Computed values

* bare Mo(110), C atom (bonded to H, 2 C and Ru; one of 4 alike) of intact adsorbed (benzene)(1,3-cyclohexadiene)ruthenium, coverage 0.89 per nm²: r2SCAN on r2SCAN+rVV10 geometries (remark: partly dissociated, with a bond stretched by over 18%) Bader charge of C (ground state) -0.08 e, Bader charge of C (with the core hole, counting its charge) -1.12 e, adsorbate's gain of Bader electrons with the core hole (which overstates the charge transfer) 0.84, range of the initial-state C 1s shifts over the like atoms (highest less lowest) 0.32 eV
* bare RuAl(110), C atom (bonded to H and 2 C; one of 2 alike) of intact adsorbed Pt(MeCp)Me3, coverage 1.00 per nm²: r2SCAN on r2SCAN+rVV10 geometries (remark: partly dissociated, with a bond stretched by over 18%; at best metastable, as a reacted form is lower) Bader charge of C (ground state) -0.06 e, Bader charge of C (with the core hole, counting its charge) -1.25 e, adsorbate's gain of Bader electrons with the core hole (which overstates the charge transfer) 0.78, range of the initial-state C 1s shifts over the like atoms (highest less lowest) 0.13 eV
* Cl/Si(100)-(2×1) (1 ML, one Cl per dimer atom), C atom (bonded to H, C and N; one of 2 alike) of intact adsorbed 1,3-dimethylimidazol-2-ylidene, surface coverage 0.85 nm⁻²: r2SCAN on r2SCAN+rVV10 geometries (remark: a bond of the surface opens; less sure, as electrons probably drifted into a level that the hole pulls down) Bader charge of C (with the core hole, counting its charge) -0.76 e, adsorbate's gain of Bader electrons with the core hole (which overstates the charge transfer) 0.25
* amorphous SiO2 with 2.1 OSiMe3 and 2.1 OH per nm², surface C atom (bonded to 3 H, and to O of the adsorbate; 1.9 Å below the adsorbate-free surface's top heavy atom) beside reacted RuO4 (turned into CH3O4Ru (with CH3 from the slab, on Si)), surface coverage 0.69 nm⁻²: r2SCAN on r2SCAN+rVV10 geometries (remark: one small patch, and a learned potential made the glass; the surface is metastable, as it has a lower form; other products may be lower) Bader charge of C (ground state) 0.45 e, Bader charge of C (with the core hole, counting its charge) -0.60 e
* clean Rh(111) surface, C atom (bonded to 2 H, O and C; one of 4 alike) of intact adsorbed Si(OEt)4, surface coverage 1.01 nm⁻²: r2SCAN on r2SCAN+rVV10 geometries (remark: the hole is probably overscreened in this small cell) Bader charge of C (with the core hole, counting its charge) -0.62 e, adsorbate's gain of Bader electrons with the core hole (which overstates the charge transfer) 0.47
* monoclinic HfO2(010) between TiN(001) electrodes, added C atom (bonded to 1 Ti at 2.03 Å and 3 Hf at 2.06 to 2.44 Å; 2.2 Å into the monoclinic HfO2(010) from the electrode's outer plane) at C on O's site (2.2 Å into the monoclinic HfO2(010) from the electrode's outer plane) in a stack: DFT-r2SCAN (remark: one small model of the interface; the stack has a lower, rebuilt form; includes a wider rearrangement of the stack) Bader charge of C (ground state) -1.81 e, gain of electrons on the atom with a core hole (in the bands within about 1 eV of the Fermi level) -0.01
* (0001)-oriented β-Si3N4 with surface concentrations of 6.0 × 10¹⁴ NH2/cm² and 6.0 × 10¹⁴ NH/cm², C atom (in C8H24N4Ta; bonded to 3 H and N; one of 8 alike) of the adsorbed product of the step N-H* + Ta(NMe2)5 → N-Ta(NMe2)4* + HNMe2, surface coverage 0.67 nm⁻²: r2SCAN on r2SCAN+rVV10 geometries (remark: the product may have lower forms) Bader charge of C (ground state) 0.40 e, Bader charge of C (with the core hole, counting its charge) -0.77 e, adsorbate's gain of Bader electrons with the core hole (which overstates the charge transfer) 0.12, range of the initial-state C 1s shifts over the like atoms (highest less lowest) 0.50 eV
* clean CoSi2(111) surface with Si–Co–Si trilayer termination, C atom (bonded to 4 Si of the surface) of reacted CF (split into C (on Si) and F (on Si)), surface coverage 0.91 nm⁻²: r2SCAN on r2SCAN+rVV10 geometries (remark: other products may be lower) Bader charge of C (ground state) -2.53 e, Bader charge of C (with the core hole, counting its charge) -2.29 e, adsorbate's gain of Bader electrons with the core hole (which overstates the charge transfer) 0.75
* pristine (0001) facet of α-phase Al2O3, C atom (bonded to 3 H and N; one of 4 alike) of intact adsorbed W(NtBu)2(NMe2)2, surface coverage 0.73 nm⁻²: r2SCAN on r2SCAN+rVV10 geometries Bader charge of C (ground state) 0.27 e, Bader charge of C (with the core hole, counting its charge) -0.81 e, adsorbate's gain of Bader electrons with the core hole (which overstates the charge transfer) 0.13, range of the initial-state C 1s shifts over the like atoms (highest less lowest) 0.41 eV
* clean Ta(110) surface, C atom (in CO; bonded to O, and to 3 Ta of the surface) of the adsorbed product of the step Ru(dmbd)(CO)3 → Ru(dmbd)(CO)2* + CO* (dmbd = 2,3-dimethylbutadiene), surface coverage 0.81 nm⁻²: r2SCAN on r2SCAN+rVV10 geometries (remark: the product may have lower forms) Bader charge of C (ground state) -0.38 e, Bader charge of C (with the core hole, counting its charge) -0.80 e, adsorbate's gain of Bader electrons with the core hole (which overstates the charge transfer) 1.01
* clean NiAl(110) slab, C atom (bonded to 3 H and Si; one of 3 alike) of intact adsorbed SiMe3F, surface coverage 1.08 nm⁻²: r2SCAN on r2SCAN+rVV10 geometries (remark: the hole is probably overscreened in this small cell) Bader charge of C (with the core hole, counting its charge) -1.47 e, adsorbate's gain of Bader electrons with the core hole (which overstates the charge transfer) 0.29
* Cu (space group Fm-3m, #225), C interstitial at the (111) coherent twin boundary: DFT-r2SCAN Bader charge of C (on the lowest site in the fault) -1.01 e, distance from C to its nearest atom (on the lowest site in the fault) 1.907 Å, Bader charge of C (far from the fault) -1.01 e, distance from C to its nearest atom (far from the fault) 1.906 Å, relaxation volume (far from the fault) 9.6 Å³
* gaseous (tert-butylimido)tris(dimethylamido)tantalum (Ta(NtBu)(NMe2)3), C atom (bonded to N and 3 C), isolated molecule: r2SCAN on r2SCAN+rVV10 geometries Bader charge of C (ground state) 0.50 e, Bader charge of C (with the core hole, counting its charge) -0.63 e
* bare Ge(100) p(2×2) surface with tilted dimers, C atom (in C3H8N; bonded to 3 H and N) of the adsorbed product of the step Hf(NEtMe)4 → Hf(NEtMe)3* + NEtMe*, surface coverage 0.78 nm⁻²: r2SCAN on r2SCAN+rVV10 geometries (remark: the product may have lower forms) Bader charge of C (ground state) 0.41 e, Bader charge of C (with the core hole, counting its charge) -0.73 e, adsorbate's gain of Bader electrons with the core hole (which overstates the charge transfer) 0.18
* gaseous trimethoxyphosphine (P(OMe)3), C atom (bonded to 3 H and O; one of 3 alike), molecule in vacuo: r2SCAN on r2SCAN+rVV10 geometries Bader charge of C (ground state) 0.45 e, Bader charge of C (with the core hole, counting its charge) -0.62 e, range of the initial-state C 1s shifts over the like atoms (highest less lowest) 0.18 eV
* hydroxylated m-HfO2(-111) with terminal and bridging OH coverages of 2.3 and 2.3 nm⁻², C atom (bonded to 2 H, C and Zn) of intact adsorbed ZnEt2, surface coverage 0.76 nm⁻²: r2SCAN on r2SCAN+rVV10 geometries Bader charge of C (ground state) -0.28 e, Bader charge of C (with the core hole, counting its charge) -1.10 e, adsorbate's gain of Bader electrons with the core hole (which overstates the charge transfer) 0.18
* clean GaN(10-10) slab, C atom (in C5H7O2; bonded to O and 2 C; one of 2 alike) of reacted acetylacetone (enol) (split into C5H7O2 (on Ga) and H (on N)), surface coverage 1.01 nm⁻²: r2SCAN on r2SCAN+rVV10 geometries (remark: other products may be lower; less sure, as electrons probably drifted into a level that the hole pulls down) Bader charge of C (with the core hole, counting its charge) -0.39 e, adsorbate's gain of Bader electrons with the core hole (which overstates the charge transfer) 0.29
* Ni3Si (space group Pm-3m, #221), migration of the carbon interstitial, rate-limiting transition state for 3D diffusion, C adjacent to 4 Ni: DFT-r2SCAN Bader charge of C -0.93 e, Bader volume of C 8.1 Å³
* hydroxylated wurtzite ZnO(0001), with 5.6 bridging OH per nm², C atom (in C2H6In; bonded to 3 H and In; one of 2 alike) of reacted InMe3 (split into C2H6In (on O) and CH3 (on Zn)), coverage 0.92 per nm²: r2SCAN on r2SCAN+rVV10 geometries (remark: the slab has an unscreened polarization field; other products may be lower) Bader charge of C (ground state) -0.38 e, Bader charge of C (with the core hole, counting its charge) -1.21 e, adsorbate's gain of Bader electrons with the core hole (which overstates the charge transfer) 0.22, range of the initial-state C 1s shifts over the like atoms (highest less lowest) 0.08 eV
* bare W(110), C atom (in C8H10O2Ru; bonded to 2 H, C and Ru; one of 2 alike) of the adsorbed product of the step Ru(dmbd)(CO)3 → Ru(dmbd)(CO)2* + CO* (dmbd = 2,3-dimethylbutadiene), coverage 0.88 per nm²: r2SCAN on r2SCAN+rVV10 geometries (remark: the product may have lower forms) Bader charge of C (ground state) -0.10 e, Bader charge of C (with the core hole, counting its charge) -1.21 e, adsorbate's gain of Bader electrons with the core hole (which overstates the charge transfer) 0.85, range of the initial-state C 1s shifts over the like atoms (highest less lowest) 0.21 eV
* gaseous trichloro(propyl)silane (Si(nPr)Cl3), C atom (bonded to 2 H, C and Si), isolated molecule: r2SCAN on r2SCAN+rVV10 geometries Bader charge of C (ground state) -0.69 e, Bader charge of C (with the core hole, counting its charge) -1.41 e
* hydroxylated monoclinic ZrO2(-111) surface (4.5 bridging OH/nm²), C atom (in C6H4N3; bonded to H and 2 C; one of 4 alike) of reacted benzotriazole (split into C6H4N3 (on Zr) and H (on O)), surface coverage 0.75 nm⁻²: r2SCAN on r2SCAN+rVV10 geometries (remark: other products may be lower) Bader charge of C (ground state) -0.07 e, Bader charge of C (with the core hole, counting its charge) -1.23 e, adsorbate's gain of Bader electrons with the core hole (which overstates the charge transfer) 0.12, range of the initial-state C 1s shifts over the like atoms (highest less lowest) 0.10 eV
* gaseous (allyl)(cyclopentadienyl)palladium (PdCp(allyl)), C atom (bonded to H, 2 C and Pd; C-C 1.42 Å, C-Pd 2.06 Å), isolated molecule: r2SCAN on r2SCAN+rVV10 geometries Bader charge of C (ground state) -0.07 e, Bader charge of C (with the core hole, counting its charge) -1.20 e
* clean AlN(10-10) slab, C atom (bonded to 3 H and C) of intact adsorbed EtOH, surface coverage 1.08 nm⁻²: r2SCAN on r2SCAN+rVV10 geometries (remark: at best metastable, as a reacted form is lower) Bader charge of C (ground state) -0.02 e, Bader charge of C (with the core hole, counting its charge) -1.12 e, adsorbate's gain of Bader electrons with the core hole (which overstates the charge transfer) 0.13